First-principles data

## La2IrPd (space group Fm-3m), (110) surface, 7.6 Å film
PBEsol results
workfunction: 3.03 eV

## LaScNi2Ga2 (space group P-3m1), (10-10) surface, 14.7 Å film
SOGGA results
remark: doubtful: the cells may differ in a second way, such as a distortion that only some of them made, so their differences needn't come from the stated change
workfunction: 3.58 eV

## Zr6VGa2, (10-10) film, about 13 Å thick (on the ordered crystal's own axes), with Al for the outermost Ga
LDA results
workfunction: 3.96 eV

## Ni2YSb2 (space group P4/nmm), (100) face, t_film = 4.4 Å
r2SCAN results
workfunction: 4.37 eV

## CrB-type VB, (100) face, t_film = 7.5 Å
HSE06 results
workfunction: 3.96 eV

## ScNaCs2H6, thin film exposing the (110) face, roughly 9 Å in thickness, outermost H sites occupied by I
mBEEF results
workfunction: 3.17 eV

## Mo2W3V3 (space group Immm), (100) face, t_film = 6.1 Å
HSE06 results
workfunction: 4.05 eV

## Au3V2 (space group P4/nmm), (110) face, t_film = 4.6 Å
PBEsol results
remark: not the ground state
workfunction: 4.72 eV

## AgIrLa2 (space group R-3m), (11-20) face, t_film = 6.3 Å
PBEsol results
workfunction: 3.11 eV

## Ba5Sr4Mg (space group P4/mmm), (110) surface, 9.2 Å film
r2SCAN results
workfunction: 2.45 eV

## Ni3Pd (space group C2/m), (010) face, t_film = 3.9 Å
r2SCAN results
workfunction: 4.44 eV

## Pt2YMg, thin film exposing the (110) face, roughly 7 Å in thickness, outermost Mg sites occupied by Cd
PBEsol results
workfunction: 3.98 eV

## NiPdCo4 (space group Amm2), (010) face, t_film = 7.6 Å
HISS results
workfunction: 4.20 eV

## SnAu3Ag (space group C2/c), (110) face, t_film = 9.1 Å
OFR2 results
workfunction: 4.57 eV

## SrCuCrAs2 (space group I-4m2), (100) surface, 6.0 Å film
PBEsol results
workfunction: 3.65 eV

## Al3Ga2Mg2 (space group C2/m), (100) face, t_film = 4.7 Å
mBEEF results
workfunction: 4.24 eV